- InP (space group F-43m), Tl on In's site at the intrinsic stacking fault on (111), charge 0: r2SCAN (VASP) Bader charge of Tl at the site nearest the fault plane 0.6 e, minimum Tl–P separation for the site nearest the fault plane 2.608 angstrom, Tl off-site displacement (site nearest the fault plane) 0.01 angstrom, QTAIM charge of Tl at a site remote from the fault 0.5 e, distance from Tl to its nearest P neighbor in the bulk-like region far from the fault 2.606 angstrom, off-center displacement of Tl far from the fault 0.00 angstrom
- amorphous In-Ga-Zn-O (In:Ga:Zn = 3:1:1), Ga atom (bonded to 4 O at 1.79 to 1.90 Å) (the lower in coupling of 2 such), pristine, quenched model 4: r2SCAN with semicore states (remark: such values missed their lab check; a learned potential made the glass) ⁷¹Ga quadrupole coupling C_Q (eQV_zz/h) 18.8 MHz
- reaction Ru(Me-amd)2(CO)2(g) + 2 BH3(g) → Ru(s) + 2 BH2N(C(CH3)(NCH3))(CH3)(g) + 2 CO(g) + H2(g), Me-amd: N,N'-dimethylacetamidinate: ωB97M(2) with measured sublimation enthalpies (remark: the same calculation in ωB97M-V missed its lab check) ΔH$_{r}$ at 298 K -1.59 eV
- single N-for-O substitution in amorphous-phase InGaZnO$_{4}$, E$_{F}$ = E$_{C}$, μ = ½E(N$_{2}$) and ½E(O$_{2}$), site with original d(O–Ga) = 1.84 Å, d(O–Zn) = 1.96 Å, d(O–In) = 2.19 Å: HSE06 (relaxed in HSE06) (remark: a learned potential made the glass; not checked against measurements, and a related check on crystals missed; one site in one model; includes a lasting rearrangement of the glass) defect formation energy E^f[X^q] for q = +1 5.70 eV, defect formation energy E^f[X^q] for q = -1 4.00 eV
- M-phase (P21/c) Hf$_{0.5}$Zr$_{0.5}$O$_{2}$ (001) film with 6 layers of metal ions and vacuum on both sides, alternating Hf and Zr planes, 3 H$_{2}$O adsorbed per 27 Å² cell on each surface: r2SCAN+rVV10 (remark: the same calculation in HSE06 missed its lab check; some molecules are loosely bound and turn easily; sensitive to the arrangement of H; the k-mesh can miss a band edge) ionization energy from the bulk VBM at the surface with the higher vacuum level 5.97 eV, bulk-referenced ionization potential on the side with the lower vacuum level 5.73 eV
- gas-phase dissociative electron attachment e⁻ + Hguan → CH3CHNC(N(CH3)2)NHCH(CH3)2⁻ + CH3, parent molecule: N,N'-diisopropyl-N'',N''-dimethylguanidine: r2SCAN-D4//ωB97X-D3(BJ) (remark: not checked against measurements) minimum energy thermochemically required for the reaction at 0 K 2.87 eV
- amorphous indium gallium oxide with an atomic In:Ga ratio of 1:1, O atom (bonded to 1 In and 2 Ga; 3.79 Å from the defect) at interstitial H (charge +1; as a hydroxyl; nearest metals Ga at 2.4 Å, In at 2.7 Å, In at 2.8 Å, Ga at 3.1 Å and Ga at 3.3 Å): r²SCAN (remark: such values missed their lab check; a learned potential made the glass) ¹⁷O quadrupolar coupling constant C_Q 4.23 MHz, asymmetry parameter η of the electric field gradient tensor 0.89
- OCHNCHO* dissociation to CHNCHO* + O* at the (111) surface of copper: harmonic transition-state theory on r2SCAN+rVV10//rev-vdW-DF2 (remark: the same calculation in rev-vdW-DF2 missed its lab check on barriers) base-10 logarithm of the forward reaction rate constant in s⁻¹ at 200 °C -10.5, base-10 logarithm of the forward reaction rate constant in s⁻¹ at 300 °C -6.4, base-10 logarithm of the forward reaction rate constant in s⁻¹ at 400 °C -3.5, 300 °C reverse rate constant per site at unit coverages, log10(k/s⁻¹) 7.8
- adsorbed CH$_{2}$ on amorphous HfO$_{2}$ at an OH coverage of 6.7 groups per nm², molecular adsorption, coverage 0.84 nm⁻²: RPBE-D3//r2SCAN+rVV10 (remark: not checked against measurements; one small patch, and a learned potential made the glass; at best metastable, as a reacted form is lower in r2SCAN+rVV10; a bond of the surface opens) ΔE$_{ads}$ (negative means binding) -2.37 eV
- doubly H-occupied O vacancy in amorphous indium gallium zinc oxide (In:Ga:Zn = 2:1:3), averaged across sites: HSE06 + transition-state theory with r2SCAN prefactors (remark: a learned potential made the glass; not checked against measurements) log10(k/s⁻¹) of the lowest-barrier metal-to-metal H hop at 100 °C, q = 0 2.2, log10(k/s⁻¹) of the lowest-barrier metal-to-metal H hop at 250 °C, q = 0 5.3, log10(k/s⁻¹) of the lowest-barrier metal-to-metal H hop at 400 °C, q = 0 7.0
- an isolated pair of neutral Re and Pt atoms, lowest electronic state found, classical scattering by the repulsive part of the potential, by centre-of-mass energy: scalar-relativistic MP2 (remark: not checked against measurements) transport cross-section σ$_{tr}$ at E = 100 eV 5.31 Å², transport cross-section σ$_{tr}$ at E = 300 eV 3.65 Å²
- SiH$_{4}$ on fluorinated α-Al$_{2}$O$_{3}$(1$\bar{1}$02) with 8.2 nm⁻² terminal F and 8.2 nm⁻² bridging F, molecular adsorption, coverage 0.82 nm⁻²: r2SCAN+rVV10 (remark: the surface is metastable, as it has a lower form) E$_{def}$(surface) 0.01 eV, adsorbate deformation energy 0.00 eV, ΔE$_{int}$ of the deformed adsorbate and slab -0.23 eV, nonlocal correlation contribution to the adsorption energy (dispersion) -0.14 eV, ΔZPE of adsorption 0.05 eV, maximum adsorbate vibrational wavenumber (harmonic approximation) 2252 cm⁻¹
- Ni (space group Fm-3m), Ir on Ni's site: RPBE (remark: this method missed its lab check) Ω$_{rel}$ 4.5 Å^3, formation energy sensitivity to equibiaxial tensile strain in the (111) plane, ∂E$_{form}$/∂ε -71 meV/%, strain derivative of the defect formation energy under uniaxial tension along [100] -14 meV/%
- cubic RuSi (space group Pm$\bar{3}$m, No. 221), O$_{i}$ defect, O at its most stable position, relative to O$_{2}$ gas: PBEsol on rescaled r2SCAN geometries (remark: not checked against measurements) E$_{sol}$ (no ZPE) 1.61 eV, E$_{sol}$ incl. r2SCAN ZPE 1.66 eV
- corundum-type Ga$_{2}$O$_{3}$, directionally averaged: HSE06 (partly with r2SCAN force constants) + Boltzmann transport (3- and 4-phonon and isotope scattering) (remark: not checked against measurements) κ$_{lat}$(200 K) 25.0 W/m-K, κ$_{lat}$(300 K) 14.7 W/m-K, κ$_{lat}$(400 K) 10.5 W/m-K, κ$_{lat}$(600 K) 6.88 W/m-K; vs measured: Ga2O3 (β, C2/m): thermal conductivity = 21 W/(m K)
- reaction AlBr* → Al* + Br* on Al-terminated γ-TiAl(110): harmonic transition-state theory on RPBE//rev-vdW-DF2 base-10 logarithm of the forward reaction rate constant in s⁻¹ at 200 °C 2.0, base-10 logarithm of the forward reaction rate constant in s⁻¹ at 300 °C 3.8, base-10 logarithm of the forward reaction rate constant in s⁻¹ at 400 °C 5.1, 300 °C reverse rate constant per site at unit coverages, log10(k/s⁻¹) 11.3, common logarithm of the reaction probability per molecule striking the surface from the gas at 300 °C 0.0
- Zr9Pt11 (space group I4/m), r2SCAN structure: LAK + Boltzmann transport with a constant relaxation time (remark: the same calculation in r2SCAN missed its lab check on Hall coefficients for a constant mean free path; the mean Hall coefficient's sign depends on the scattering that is assumed) normal Hall coefficient at 295 K (low field along a, negative for n-type conduction) -1.93 ×10⁻¹⁰ m³/C, ordinary Hall coefficient R$_{0}$ in the low-field limit (T = 295 K, H ∥ c, negative for electrons) 4.58 ×10⁻¹⁰ m³/C, ordinary Hall effect (OHE) coefficient averaged over orientations at 295 K (weak field, negative for electrons) 0.244 ×10⁻¹⁰ m³/C
- surface reaction SiF* + H* → HF* + Si* on the Si-terminated TaSi$_{2}$(10$\bar{1}$2) surface: rev-vdW-DF2 (remark: not checked against measurements) surface reaction energy ΔE, each adsorbate in its own cell 1.57 eV
- SnO$_{2}$(110) (rutile, fluorinated, F coverage 9.3 nm⁻²), reaction Sn* + F* + CH4(g) → Sn(CH3)* + HF(g) at a top Sn atom (originally bonded to 5 O and 1 F), 1.29 nm² surface cell: r2SCAN+rVV10 (remark: not checked against measurements; a state may be metastable; sensitive to the slab's thickness) reaction energy for uptake of the ligand 0.56 eV
- β-Si3N4(0001) with 6.0 OH and 6.0 NH per nm², carrying the product of O-H* + Ru(tmm)(CO)3 → O-Ru(CO)3(tmm·H)*, reaction Ru(CO)3(tmm·H)* + H2 → RuH(CO)3(tmm·H)* + H* (with that H on an atom that held the fragment), surface cell area 1.50 nm², p = 10 Pa: transition-state theory on ωB97M-V//r2SCAN+rVV10 (remark: not checked against measurements; the slab has a lower form; with estimated vibrations) log k (base 10, k in s⁻¹) for the surface reaction from the adsorbed state at 250 °C 5.0
- diamond cubic Si, Ti$_{Si}$ defect, charge -1, spin 1/2, about D2d symmetry, nucleus: Si with 4 Si at 2.33 to 2.36 Å, 3.89 Å from the atom with the most spin, mean of 8 alike: PBEsol on HSE06 geometries (remark: sensitive to the k-mesh; the isotropic part lacks core polarization) isotropic part of the ²⁹Si hyperfine tensor -37.9 MHz, anisotropic part b of the silicon-29 hyperfine interaction (where A∥ = a + 2b) -0.19 MHz
- tetragonal Ti$_{2}$CN (space group I4$_{1}$/amd, No. 141), Al$_{Ti}$ defect, chemically ordered alloy: optB86b-vdW on r2SCAN geometries (remark: not checked against measurements) Al impurity formation energy, referenced to bulk Al and bulk Ti 2.24 eV
- trigonal Ta$_{2}$N (space group P$\bar{3}$m1, No. 164), randomly distributed substitutional Ti on Ta sites, 18% of Ta sites, equivalent to 12.1 per 100 total lattice sites: PBEsol Fermi-level DOS per atom 0.42 states/(eV atom)
- one Rh atom on suspended single-layer 1H-WS$_{2}$ with two vertically aligned S vacancies, one per face: r2SCAN+rVV10 (remark: not checked against measurements) E$_{b}$ for penetration through the sheet, from the landing site 3.24 eV
- h-BN-like AlN with 8.33% Lu substitution on the cation sublattice, layers constrained to be planar, epitaxially strained to the (0001) plane of the wurtzite phase at +2% biaxial strain, single Al$_{44}$Lu$_{4}$N$_{48}$ SQS: LDA (remark: not checked against measurements) energy relative to the wz film 224.8 meV per formula unit
- gaseous ReOCl, name: chlorooxorhenium: B2GP-PLYP-D3(BJ)//ωB97X-D3(BJ) (remark: the singlet is spin-contaminated, so the true gap is probably about twice this) electronic energy difference (singlet minus triplet) 0.36 eV
- the 180° domain wall on (10-10) in wurtzite Al0.667Zn0.167Hf0.167N, the zigzag inversion boundary IDB*, one random arrangement of 216 sites: LDA on r2SCAN+rVV10 geometries (remark: not checked against measurements) σ$_{DW}$ 191 mJ/m², mean areal energy barrier for flat-wall motion over one step 307 mJ/m²
- amorphous SiO$_{2}$ with 4.1 F/nm², reaction Si* + F* + H2(g) → SiH* + HF(g) at a top Si atom (originally bonded to 3 O and 1 F), 1.45 nm² surface cell: RPBE//r2SCAN+rVV10 (remark: not checked against measurements; one patch of a glass that a learned potential made) reaction energy for uptake of the ligand 1.17 eV
- the gas-phase dissociative electron attachment e⁻ + Ta(NtBu)(NEtMe)3 → Ta(NtBu)(NEtMe)2⁻ + NEtMe: ωB97M-V//ωB97X-D3(BJ) (remark: not checked against measurements) minimum energy thermochemically required for the reaction at 0 K 3.46 eV
- V_O near the a-HfO$_{2}$/a-In$_{3}$GaZn$_{2}$O$_{8}$ interface, 0.8 Å into the amorphous HfO2 from interface 1, total charge 0, reaction: the O vacancy + H2 → 2 H on its cations: r²SCAN (remark: one path at one site in one model; may include a change elsewhere in the stack; only H's modes are counted; not checked against measurements) ZPE(TS) − ZPE(initial state), H isotope -0.201 eV, zero-point energy correction to the forward activation energy, with deuterium -0.142 eV, zero-point energy correction to the reverse barrier for hydrogen -0.117 eV, zero-point correction to the reverse barrier with deuterium -0.083 eV, change in reaction energy due to zero-point energy, for hydrogen -0.084 eV, zero-point vibrational energy (ZPVE) correction to the energy of reaction, deuterium case -0.059 eV
- the reaction Mo((CH3)3CN)(NH)* → Mo((CH3)3CNH)N* on Mo/N-terminated β-Mo2N(001): harmonic transition-state theory on rev-vdW-DF2 (remark: this method missed its lab check on barriers; the program warned about an electronic state) base-10 logarithm of the forward reaction rate constant in s⁻¹ at 200 °C -14.9, base-10 logarithm of the forward reaction rate constant in s⁻¹ at 300 °C -10.1, base-10 logarithm of the forward reaction rate constant in s⁻¹ at 400 °C -6.7
- zircon (ZrSiO$_{4}$), V$_{Zr}$ defect, charge-state-specific ground-state geometry: DD-r2SCAN (remark: a doubtful state; not checked against measurements) minimum eigenvalue of the elastic dipole tensor P(q = -4), electron chemical potential at the VBM (positive for a defect that expands the host) 16.9 eV, middle eigenvalue of the elastic dipole tensor, charge state -4, E$_{F}$ at the valence band maximum (positive for lattice expansion) 16.9 eV, largest elastic dipole eigenvalue at charge -4, Fermi energy at the valence-band maximum (positive if the lattice expands) 27.9 eV